Task: estimate the r2SCAN meta-GGA result for the (101) surface of ScZr2Ni2 in No. 127 (10.4 Å thick film).
Answer: mean nearest-neighbour distance 2.567 Å, separation of the film's two opposite outermost atomic planes 9.579 Å and min. internuclear distance 2.417 Å

Q: What does r2SCAN meta-GGA give for the (100) surface of TaSn2 in Fddd (8.4 Å film)?
A: The mean nearest-neighbour distance is 2.805 Å, the separation of the film's two opposite outermost atomic planes is 7.232 Å and the min. internuclear distance is 2.746 Å.

Task: estimate the r2SCAN meta-GGA result for the (010) surface of LaYCo2 in Amm2 (4.0 Å film).
Answer: mean nearest-neighbour distance 2.517 Å, separation of the film's two opposite outermost atomic planes 2.777 Å and min. internuclear distance 2.268 Å

Q: What does r2SCAN meta-GGA give for the (001) surface of TiAgIn in No. 12 (9.6 Å thick film) (remark: doubtful: a label or description may not fit the structure that was computed)?
A: The mean nearest-neighbour distance is 2.823 Å, the separation of the film's two opposite outermost atomic planes is 7.469 Å and the min. internuclear distance is 2.690 Å.

Task: estimate the r2SCAN meta-GGA result for the (10-10) surface of ScZrIn in No. 194 (4.3 Å thick film).
Answer: mean nearest-neighbour distance 2.969 Å, separation of the film's two opposite outermost atomic planes 3.279 Å and min. internuclear distance 2.914 Å

Q: What does rev-vdW-DF2 give for a sheet of orthorhombic Sb2Se3 in Pnma (1 layer)?
A: The mean nearest-neighbour distance is 2.726 Å, the thickness t measured between outermost atomic centres is 6.254 Å, the a-axis length is 4.012 Å and the length of lattice vector b is 9.838 Å.

Q: What does r2SCAN meta-GGA give for the (100) surface of Y2Pd2Au in No. 127 (14.8 Å thick film)?
A: The mean nearest-neighbour distance is 2.859 Å, the separation of the film's two opposite outermost atomic planes is 14.11 Å and the min. internuclear distance is 2.794 Å.

Task: estimate the r2SCAN meta-GGA result for the (10-10) surface of GaAl5 in No. 164 (4.9 Å thick film).
Answer: mean nearest-neighbour distance 2.686 Å, separation of the film's two opposite outermost atomic planes 4.595 Å and min. internuclear distance 2.626 Å

Q: What does DFT (PBEsol) give for a (100) surface slab of chromium diphosphide (approximately 7 Å thick, with Mo on the outermost Cr sites)?
A: The mean nearest-neighbour distance is 2.342 Å, the thickness t measured between outermost atomic centres is 5.567 Å and the dNN between a substituted site and the rest of the film is 2.382 Å.

Q: What does r2SCAN meta-GGA give for the (110) surface of Ni2CuSb in No. 225 (6.3 Å thick film)?
A: The mean nearest-neighbour distance is 2.477 Å, the separation of the film's two opposite outermost atomic planes is 4.610 Å and the min. internuclear distance is 2.414 Å.

Task: estimate the HSE06 hybrid DFT result for the (100) surface of GaAlAsSb in No. 25 (10.5 Å thick film).
Answer: mean nearest-neighbour distance 2.522 Å, separation of the film's two opposite outermost atomic planes 9.106 Å and min. internuclear distance 2.419 Å

Task: estimate the r2SCAN meta-GGA result for the (001) surface of Ir2O2F3 in C2/c (5.4 Å film).
Answer: mean nearest-neighbour distance 1.870 Å, separation of the film's two opposite outermost atomic planes 6.084 Å and min. internuclear distance 1.776 Å

Task: estimate the r2SCAN meta-GGA result for the (100) surface of Ti2MoGe2 in No. 127 (13.2 Å thick film).
Answer: mean nearest-neighbour distance 2.560 Å, separation of the film's two opposite outermost atomic planes 12.23 Å and min. internuclear distance 2.493 Å

Q: What does DFT (PBEsol) give for a (100) surface slab of TiMn2Ga3 (~8 Å thick ({110} of the parent tetragonal lattice), outermost Ga replaced by Zn) (remark: doubtful)?
A: The mean nearest-neighbour distance is 2.611 Å, the thickness t measured between outermost atomic centres is 5.789 Å and the dNN between a substituted site and the rest of the film is 2.608 Å.

Q: What does DFT (PBEsol) give for the (010) surface of InAuZrTe3 in No. 11 (4.1 Å thick film)?
A: The mean nearest-neighbour distance is 2.762 Å, the separation of the film's two opposite outermost atomic planes is 3.652 Å and the min. internuclear distance is 2.684 Å.

Task: estimate the r2SCAN meta-GGA result for the (111) surface of Sc6Ga2N in No. 225 (5.0 Å thick film).
Answer: mean nearest-neighbour distance 2.363 Å, separation of the film's two opposite outermost atomic planes 2.628 Å and min. internuclear distance 2.186 Å

Q: What does DFT (PBEsol) give for the (100) surface of UFe2Si2 in I4/mmm (3.9 Å film) (remark: doubtful)?
A: The mean nearest-neighbour distance is 2.142 Å and the min. internuclear distance is 2.060 Å.

Q: What does r2SCAN meta-GGA give for the (110) surface of BaAu2Si in No. 141 (5.6 Å thick film)?
A: The mean nearest-neighbour distance is 2.603 Å, the separation of the film's two opposite outermost atomic planes is 5.188 Å and the min. internuclear distance is 2.375 Å.

Task: estimate the DFT (PBEsol) result for the (11-20) surface of Mn2ZnC in No. 166 (8.4 Å thick film).
Answer: mean nearest-neighbour distance 2.058 Å, separation of the film's two opposite outermost atomic planes 7.092 Å and min. internuclear distance 1.857 Å

Q: What does r2SCAN meta-GGA give for the (10-11) surface of BaGa2Ge2 in No. 164 (6.7 Å thick film)?
A: The mean nearest-neighbour distance is 2.636 Å, the separation of the film's two opposite outermost atomic planes is 4.232 Å and the min. internuclear distance is 2.423 Å.

Q: What does r2SCAN meta-GGA give for the (11-20) surface of KCrSeTe in R3m (5.9 Å film)?
A: The mean nearest-neighbour distance is 2.726 Å, the separation of the film's two opposite outermost atomic planes is 5.033 Å and the min. internuclear distance is 2.433 Å.

Task: estimate the r2SCAN meta-GGA result for the (110) surface of Hf5Fe4Cu in No. 123 (8.7 Å thick film).
Answer: mean nearest-neighbour distance 2.663 Å, separation of the film's two opposite outermost atomic planes 6.830 Å and min. internuclear distance 2.587 Å

Task: estimate the r2SCAN meta-GGA result for the (100) surface of HfNiGe2 in No. 31 (5.8 Å thick film).
Answer: mean nearest-neighbour distance 2.459 Å, separation of the film's two opposite outermost atomic planes 4.472 Å and min. internuclear distance 2.269 Å

Task: estimate the DFT (PBEsol) result for a (001) surface slab of Fe2Pt (approximately 11 Å thick, with Ni on the outermost Fe sites).
Answer: mean nearest-neighbour distance 2.522 Å, thickness t measured between outermost atomic centres 9.198 Å and dNN between a substituted site and the rest of the film 2.458 Å

Q: What does r2SCAN meta-GGA give for the (0001) surface of Pt3Al2 in No. 194 (6.5 Å thick film)?
A: The mean nearest-neighbour distance is 2.521 Å, the separation of the film's two opposite outermost atomic planes is 4.040 Å and the min. internuclear distance is 2.475 Å.

Q: What does r2SCAN meta-GGA give for the (100) surface of CoNiInSb in No. 4 (4.9 Å thick film)?
A: The mean nearest-neighbour distance is 2.460 Å, the separation of the film's two opposite outermost atomic planes is 4.361 Å and the min. internuclear distance is 2.343 Å.

Q: What does r2SCAN+rVV10 give for an atomically thin sheet of Mn2GeI6 in No. 162 (2-layer) (remark: not the ground state)?
A: The mean nearest-neighbour distance is 2.914 Å, the thickness t measured between outermost atomic centres is 10.21 Å and the mean interlayer spacing ⟨d⟩ is 6.856 Å.

Task: estimate the DFT (PBEsol) result for the (101) surface of Mg4ZnIn5 in No. 123 (6.3 Å thick film).
Answer: mean nearest-neighbour distance 2.984 Å, separation of the film's two opposite outermost atomic planes 7.019 Å and min. internuclear distance 2.621 Å

Q: What does r2SCAN+rVV10 give for an atomically thin sheet of TaWSe4 in No. 51 (2-layer)?
A: The mean nearest-neighbour distance is 2.547 Å, the thickness t measured between outermost atomic centres is 9.862 Å and the mean interlayer spacing ⟨d⟩ is 6.493 Å.

Task: estimate the r2SCAN meta-GGA result for the (001) surface of Tl2CdGeSe4 in No. 121 (10.0 Å thick film).
Answer: mean nearest-neighbour distance 2.640 Å, separation of the film's two opposite outermost atomic planes 9.512 Å and min. internuclear distance 2.328 Å

Q: What does DFT (PBEsol) give for the (010) surface of Sr2GdO4 in No. 55 (10.0 Å thick film)?
A: The mean nearest-neighbour distance is 2.275 Å, the separation of the film's two opposite outermost atomic planes is 8.725 Å and the min. internuclear distance is 2.154 Å.

Q: What does DFT (PBEsol) give for a (010) surface slab of iron(II) pyrophosphate (approximately 12 Å thick, with Cr on the outermost Fe sites)?
A: The mean nearest-neighbour distance is 1.617 Å, the thickness t measured between outermost atomic centres is 10.83 Å and the dNN between a substituted site and the rest of the film is 1.955 Å.